DFT results

Task: estimate the r²SCAN+rVV10 result for the band of the skeletal bend at Si bonded to C and three O (the lower in wavenumber of 2 such; 2 modes per cell) at the reacting site after the step O-H* + SiPh(OMe)3 → O-SiPh(OMe)2* + MeOH on a-SiO2 terminated by OH at an areal density of 4.1 nm⁻² (cell covering 1.5 square nanometres) (remark: one small patch, and a learned potential made the glass; the product may have lower forms; less sure, as it couples to atoms that were held).
Answer: contrib. of named motion to band 47 %

Q: What does r²SCAN+rVV10 give for the band of the Si-Cl stretch of Cl bonded to Si (mixed with the torsion of NH2 bonded to Si; skeletal bend at Si bonded to two C, Cl and N; one mode per cell) at the reacting site after the step N-H* + SiMe3Cl → N-SiMe2Cl* + CH4 on β-phase Si3N4 (0001) surface with areal densities of 6.0 NH2/nm² and 6.0 NH/nm² (cell covering 1.5 square nanometres) (remark: the product may have lower forms; less sure, as it couples to atoms that were held)?
A: The contrib. of named motion to band is 44 %.

Task: estimate the r²SCAN+rVV10 result for the band of the Al-O stretch of OH bonded to two Al (2 modes per cell) at the reacting site before the step O-H* + O-MoF5* → (O)2MoF4* + HF (earlier: MoF6 binds at O-H and loses F as HF) on hydroxylated α-Al2O3(0001) surface with 15.3 bridging OH groups per nm² (cell covering 1.4 square nanometres) (remark: less sure, as it couples to atoms that were held).
Answer: contrib. of named motion to band 42 %

Q: What does r²SCAN+rVV10 give for the band of the rock of CH3 bonded to N (mixed with the rock of CH3 bonded to C; the higher in wavenumber of 2 such; one mode per cell) at the reacting site after the step Si-H* + Hf(NEtMe)4 → Si-NEtMe* + HfH(NEtMe)3 on H-terminated Si(100)-(2×1) (one H per dimer atom) (cell covering 1.2 square nanometres) (remark: the product may have lower forms)?
A: The contrib. of named motion to band is 32 %.